Computed values

LaCoB in #129 was studied in r2SCAN+rVV10, where its Co d-band centre (occupied states only) equals -2.29 eV. Within r²SCAN, CoGeP in #216 is found to have a Co d-band centre (occupied states only) of -2.42 eV.